Calculated properties

| Formula | Case | Method | Remark | Result |
|---|---|---|---|---|
| amorphous Ga-Zn oxide (Ga:Zn = 1:5) | O atom (bonded to 4 Zn at 1.82 to 2.18 Å), defect-free, quenched sample 2 | DFT-r2SCAN | such values missed their lab check; a learned potential made the glass | ¹⁷O quadrupole coupling C_Q (eQV_zz/h) 3.50 MHz; ηQ 0.29 |
| O vacancy occupied by two H in amorphous In-Ga-Zn oxide with In:Ga:Zn = 5:1:6 | - | HISS | a learned potential made the glass; not checked against measurements; a larger cell would probably lower r2SCAN's barrier at some sites | std. dev. over sites of the min. single-hop barrier height, 2 H on metals → H on metal + OH, q = 0 0.24 eV; site-to-site spread (1σ) in the lowest elementary-step reaction barrier from two metal-coordinated H to H2 at charge 0 0.26 eV |